First-principles data

* SnSi11 [Pmm2]: PET-OMAD-S (machine-learned potential) arithmetic mean of the Voigt and Reuss shear moduli 44.24 GPa, VRH-averaged elastic modulus E 112.5 GPa, Poisson's ratio (Hill) 0.271, Vickers hardness (empirical model) 6.680 GPa, speed of sound (longitudinal, polycrystalline) 7.074 km s⁻¹, isotropic aggregate V_S 3.964 km s⁻¹
* Ca2CrMoO8 [I-4m2]: PET-OMAD-S (machine-learned potential) arithmetic mean of the Voigt and Reuss shear moduli 29.27 GPa, VRH-averaged elastic modulus E 77.67 GPa, maximum zone-centre phonon frequency ω_max of the modelled cell 926.2 cm-1, ΔH_mix relative to CaCrO4 (I41/amd) and CaMoO4 (I41/amd) 1.216 meV/atom, Poisson's ratio (Hill) 0.327, speed of sound (longitudinal, polycrystalline) 5.712 km s⁻¹
* GaB2N2P [I-4m2]: SevenNet-0 (machine-learned potential) (remark: doubtful: it relaxed to a cell whose proportions differ from the given one's by over 8%) arithmetic mean of the Voigt and Reuss shear moduli 67.38 GPa, VRH-averaged elastic modulus E 178.1 GPa, elastic stiffness c11 281.3 GPa, elastic stiffness c12 56.54 GPa, elastic stiffness c13 141.8 GPa, elastic stiffness c33 267.7 GPa
* PbZnS2 [Pmn21]: SevenNet-l3i5 (machine-learned potential) arithmetic mean of the Voigt and Reuss shear moduli 7.39 GPa, VRH-averaged elastic modulus E 20.32 GPa, Poisson's ratio (Hill) 0.375, speed of sound (longitudinal, polycrystalline) 2.599 km s⁻¹, isotropic aggregate V_S 1.163 km s⁻¹, Debye temperature (elastic) 132.6 K
* TiMo3CN3 [P3m1]: PBEsol arithmetic mean of the Voigt and Reuss shear moduli 247.9 GPa, VRH-averaged elastic modulus E 602.7 GPa, elastic stiffness c11 632.4 GPa, elastic stiffness c12 183.1 GPa, elastic stiffness c13 187.4 GPa, elastic stiffness c33 821.7 GPa
* Ga3PBi2 [P3m1]: PET-OMAD-S (machine-learned potential) arithmetic mean of the Voigt and Reuss shear moduli 20.30 GPa, VRH-averaged elastic modulus E 53.29 GPa, elastic stiffness c11 75.21 GPa, elastic stiffness c12 34.41 GPa, elastic stiffness c13 29.63 GPa, elastic stiffness c33 90.34 GPa
* CdHg2Zn2Te5 [I-4m2]: PBEsol arithmetic mean of the Voigt and Reuss shear moduli 17.10 GPa, VRH-averaged elastic modulus E 45.51 GPa, elastic stiffness c11 71.86 GPa, elastic stiffness c12 24.34 GPa, elastic stiffness c13 37.95 GPa
* ZrNbAlC [P63mc]: SevenNet-0 (machine-learned potential) arithmetic mean of the Voigt and Reuss shear moduli 46.37 GPa, VRH-averaged elastic modulus E 124.4 GPa, elastic stiffness c11 183.3 GPa, elastic stiffness c12 91.05 GPa, elastic stiffness c13 108.8 GPa, elastic stiffness c33 196.4 GPa
* Hg2ZnSe2Te [I-4m2]: Stillinger-Weber (force field) arithmetic mean of the Voigt and Reuss shear moduli 16.78 GPa, VRH-averaged elastic modulus E 45.32 GPa, elastic stiffness c11 71.57 GPa, elastic stiffness c12 35.36 GPa, elastic stiffness c13 42.64 GPa, elastic stiffness c33 71.15 GPa
* BaMg6Al2 [P4/mmm]: PET-OMat-S (machine-learned potential) arithmetic mean of the Voigt and Reuss shear moduli 20.87 GPa, VRH-averaged elastic modulus E 52.33 GPa, elastic stiffness c11 68.94 GPa, elastic stiffness c12 11.33 GPa, elastic stiffness c13 29.99 GPa, elastic stiffness c33 40.69 GPa
* CsScGeBr6 [P312]: PBEsol arithmetic mean of the Voigt and Reuss shear moduli 4.68 GPa, VRH-averaged elastic modulus E 12.60 GPa, elastic stiffness c11 24.41 GPa, elastic stiffness c12 13.72 GPa, elastic stiffness c13 9.65 GPa
* BaIn4Bi2 [C2/m]: PET-OMAD-S (machine-learned potential) (remark: doubtful: it relaxed to a cell whose proportions differ from the given one's by over 8%) arithmetic mean of the Voigt and Reuss shear moduli 14.09 GPa, VRH-averaged elastic modulus E 36.96 GPa, Poisson's ratio (Hill) 0.312, speed of sound (longitudinal, polycrystalline) 2.551 km s⁻¹, isotropic aggregate V_S 1.334 km s⁻¹, Debye temperature (elastic) 142.4 K
* thortveitite-type Cd2V2O7: PET-OMAD-S (machine-learned potential) arithmetic mean of the Voigt and Reuss shear moduli 26.33 GPa, VRH-averaged elastic modulus E 72.07 GPa, Poisson's ratio (Hill) 0.368, speed of sound (longitudinal, polycrystalline) 5.167 km s⁻¹, isotropic aggregate V_S 2.358 km s⁻¹, Debye temperature (elastic) 328.4 K
* TaRhNi [P63/mmc]: PET-OMat-S (machine-learned potential) arithmetic mean of the Voigt and Reuss shear moduli 67.71 GPa, VRH-averaged elastic modulus E 185.7 GPa, elastic stiffness c11 356.8 GPa, elastic stiffness c12 249.9 GPa, elastic stiffness c13 130.4 GPa, elastic stiffness c33 432.3 GPa
* Ni4NbWAl6 [C2/m]: PET-OMat-S (machine-learned potential) arithmetic mean of the Voigt and Reuss shear moduli 74.46 GPa, VRH-averaged elastic modulus E 192.2 GPa, Poisson's ratio (Hill) 0.291, speed of sound (longitudinal, polycrystalline) 6.066 km s⁻¹, isotropic aggregate V_S 3.295 km s⁻¹, Debye temperature (elastic) 458.7 K
* Y4In2O [I4/mmm]: PBEsol arithmetic mean of the Voigt and Reuss shear moduli 38.02 GPa, VRH-averaged elastic modulus E 97.08 GPa, elastic stiffness c11 146.6 GPa, elastic stiffness c12 45.76 GPa, elastic stiffness c13 38.58 GPa, elastic stiffness c33 117.5 GPa
* Ti2SnO6 [P-31m]: MACE-MPA-0 (machine-learned potential) arithmetic mean of the Voigt and Reuss shear moduli 99.74 GPa, VRH-averaged elastic modulus E 255.8 GPa, elastic stiffness c11 358.0 GPa, elastic stiffness c12 149.4 GPa, elastic stiffness c13 131.8 GPa, elastic stiffness c33 252.3 GPa
* CdBe3Te4 [Pmm2]: PBEsol arithmetic mean of the Voigt and Reuss shear moduli 30.20 GPa, VRH-averaged elastic modulus E 76.43 GPa, Poisson's ratio (Hill) 0.266, speed of sound (longitudinal, polycrystalline) 4.158 km s⁻¹, isotropic aggregate V_S 2.350 km s⁻¹
* Zr3AgAl3Si2 [P-62m]: PET-OMat-S (machine-learned potential) arithmetic mean of the Voigt and Reuss shear moduli 34.86 GPa, VRH-averaged elastic modulus E 95.36 GPa, elastic stiffness c11 151.5 GPa, elastic stiffness c12 119.6 GPa, elastic stiffness c13 89.84 GPa, elastic stiffness c33 178.0 GPa
* pyrite-type MgTe2: r2SCAN arithmetic mean of the Voigt and Reuss shear moduli 25.42 GPa, VRH-averaged elastic modulus E 63.39 GPa, elastic stiffness c11 72.84 GPa, elastic stiffness c12 26.11 GPa, elastic stiffness c44 26.90 GPa, maximum zone-centre phonon frequency ω_max of the modelled cell 216.0 cm-1
* Ca2PdCuP2 [P-6m2]: MACE-MPA-0 (machine-learned potential) arithmetic mean of the Voigt and Reuss shear moduli 36.68 GPa, VRH-averaged elastic modulus E 94.24 GPa, elastic stiffness c11 155.6 GPa, elastic stiffness c12 70.75 GPa, elastic stiffness c13 44.40 GPa, elastic stiffness c33 78.24 GPa
* Th4N4Br3Cl [I4mm]: PET-MAD-S 1.6 (machine-learned potential) arithmetic mean of the Voigt and Reuss shear moduli 39.69 GPa, VRH-averaged elastic modulus E 96.35 GPa, maximum zone-centre phonon frequency ω_max of the modelled cell 666.6 cm-1, ΔH_mix relative to ThNCl (P4/nmm) and ThNBr (P4/nmm) 5.786 meV/atom, Poisson's ratio (Hill) 0.214, speed of sound (longitudinal, polycrystalline) 3.643 km s⁻¹
* BeZnHg4TeSe5 [Cm]: SevenNet-0 (machine-learned potential) arithmetic mean of the Voigt and Reuss shear moduli 13.71 GPa, VRH-averaged elastic modulus E 37.34 GPa, maximum zone-centre phonon frequency ω_max of the modelled cell 449.5 cm-1, ΔH_mix relative to Be2Hg4TeSe5 (Cm) and Zn2Hg4TeSe5 (Cm) 4.611 meV/atom, Poisson's ratio (Hill) 0.362, speed of sound (longitudinal, polycrystalline) 3.015 km s⁻¹
* PbCd5Te2S4 [P1]: PET-OMAD-S (machine-learned potential) arithmetic mean of the Voigt and Reuss shear moduli 9.98 GPa, VRH-averaged elastic modulus E 27.85 GPa, maximum zone-centre phonon frequency ω_max of the modelled cell 288.9 cm-1, ΔH_mix relative to PbCd5S6 (R3) and PbCd5Te6 (R3) 3.074 meV/atom, Poisson's ratio (Hill) 0.396, speed of sound (longitudinal, polycrystalline) 3.236 km s⁻¹
* GaAl5Sb6 [C222]: PBEsol arithmetic mean of the Voigt and Reuss shear moduli 29.12 GPa, VRH-averaged elastic modulus E 73.95 GPa, Poisson's ratio (Hill) 0.270, Vickers hardness (empirical model) 4.397 GPa, speed of sound (longitudinal, polycrystalline) 4.566 km s⁻¹
* RuIr7 [Fm-3m]: PET-OMat-S (machine-learned potential) arithmetic mean of the Voigt and Reuss shear moduli 215.8 GPa, VRH-averaged elastic modulus E 531.2 GPa, elastic stiffness c11 551.2 GPa, elastic stiffness c12 218.2 GPa, elastic stiffness c44 256.6 GPa, Poisson's ratio (Hill) 0.231
* Ni2PtPd [P4/mmm]: EAM (force field) arithmetic mean of the Voigt and Reuss shear moduli 54.94 GPa, VRH-averaged elastic modulus E 150.9 GPa, elastic stiffness c11 248.5 GPa, elastic stiffness c12 166.2 GPa, elastic stiffness c13 182.2 GPa, elastic stiffness c33 225.2 GPa
* Ca2AuCu [P4/mmm]: MACE-MPA-0 (machine-learned potential) arithmetic mean of the Voigt and Reuss shear moduli 22.36 GPa, VRH-averaged elastic modulus E 57.00 GPa, elastic stiffness c11 71.88 GPa, elastic stiffness c12 24.89 GPa, elastic stiffness c13 28.12 GPa, elastic stiffness c33 73.21 GPa
* MgNiCuZn [F-43m]: PET-OMat-S (machine-learned potential) arithmetic mean of the Voigt and Reuss shear moduli 28.39 GPa, VRH-averaged elastic modulus E 77.96 GPa, elastic stiffness c11 109.6 GPa, elastic stiffness c12 98.50 GPa, elastic stiffness c44 70.28 GPa, Poisson's ratio (Hill) 0.373
* Rb2Mg2H4ClF [I4/mmm]: PET-MAD-S 1.6 (machine-learned potential) arithmetic mean of the Voigt and Reuss shear moduli 27.60 GPa, VRH-averaged elastic modulus E 67.06 GPa, maximum zone-centre phonon frequency ω_max of the modelled cell 1018 cm-1, Poisson's ratio (Hill) 0.215, speed of sound (longitudinal, polycrystalline) 5.152 km s⁻¹, isotropic aggregate V_S 3.104 km s⁻¹
* PdRuF6 [R-3]: PBEsol arithmetic mean of the Voigt and Reuss shear moduli 22.34 GPa, VRH-averaged elastic modulus E 55.66 GPa, elastic stiffness c11 57.63 GPa, elastic stiffness c12 11.78 GPa, elastic stiffness c13 32.49 GPa, elastic stiffness c33 77.08 GPa
* Ti2VPd3Ge3 [Amm2]: PET-OMAD-S (machine-learned potential) (remark: not the ground state) arithmetic mean of the Voigt and Reuss shear moduli 63.02 GPa, VRH-averaged elastic modulus E 167.4 GPa, Poisson's ratio (Hill) 0.328, speed of sound (longitudinal, polycrystalline) 5.404 km s⁻¹, isotropic aggregate V_S 2.732 km s⁻¹, Debye temperature (elastic) 370.2 K